{"formula": "rhombohedral MoSbF₆", "sg": "#148", "xc": "HSE06", "theoretical E_gap [eV]": 3.47}
{"formula": "Hf4SnSSe9", "sg": "Cm", "xc": "HSE06+D3", "theoretical min. direct gap [eV]": 1.518}